Computed values

IrSi (iridium silicide) (No. 62), Ta diffusion via vacancies, on Ir's site, paired with a vacancy of Ir, axes b < a < c | r2SCAN | q_Bader(Ta) at the transition state 1.46 e | m_Ta at the TS 0 Bohr magnetons | relaxation volume at the saddle point 9.0 Å^3 | d_min(Ta-Si) at the TS 2.57 Å | d_min(Ta-Ir) at the TS 2.58 Å
bare α-Al₂O₃ (0001) substrate, Ta atom (bonded to 4 N, and to O of the surface) of intact adsorbed Ta(NtBu)(NEt2)3, coverage 0.73 per nm² | r2SCAN on r2SCAN+rVV10 geometries (remark: partly dissociated, with a bond stretched by over 18%) | ground-state Bader charge of Ta 2.47 e | final-state Bader charge of Ta, including the core-hole charge 2.24 e | core-hole-induced increase in the adsorbate's Bader electron count (overestimates CT) 0.22
uncovered, distorted (100) face of TaN in its cubic phase, surface Ta atom (bonded to 5 N, and to O of the adsorbate; 0.1 Å below the adsorbate-free surface's top heavy atom; one of 4 alike) beside intact adsorbed RuO4, coverage 0.65 per nm² | r2SCAN on r2SCAN+rVV10 geometries (remark: the thin slab distorts; the surface is metastable, as it has a lower form; partly dissociated, with a bond stretched by over 18%; may be in another magnetic state; a bond of the surface opens) | ground-state Bader charge of Ta 2.25 e | final-state Bader charge of Ta, including the core-hole charge 1.84 e
clean Ta(110), surface Ta atom (bonded to H and 10 Ta, and to C of the adsorbate; 0.1 Å above the adsorbate-free surface's top heavy atom; one of 3 alike) beside reacted MgCp2 (split into C10H8Mg (on Ta) and 2 × H (on Ta)), coverage 0.81 per nm² | r2SCAN on r2SCAN+rVV10 geometries (remark: other products may be lower) | ground-state Bader charge of Ta 0.43 e | final-state Bader charge of Ta, including the core-hole charge -0.29 e | max–min spread in initial-state Ta 4f7/2 chemical shifts among like atoms 0.08 eV
ZrSi2 (Cmcm), Ta on Si's site, the lowest of the inequivalent sites | r2SCAN | QTAIM atomic charge q(Ta) 0.38 e | μ(Ta) 0 Bohr magnetons | Ω_rel 8.7 Å^3 | d_min(Ta-Si) 2.68 Å | d_min(Ta-Zr) 2.78 Å